Crystal	Space group	System	Method	Calculated band gap [eV]
Ca$_2$F$_3$Cl	R3m, rhombohedral	at 2 GPa	PBE+D3(BJ)	6.09